Simulation summary

Within LAK on r²SCAN geometries, an O atom (bonded to 2 In and 2 Ga at 1.87 to 2.38 Å) in amorphous InGaZnO4 (defect-free, quenched sample 8) (remark: such values missed their lab check; a learned potential made the glass; the sign means little, as η is near 1) is found to have an oxygen-17 quadrupolar coupling C_Q of -1.66 MHz.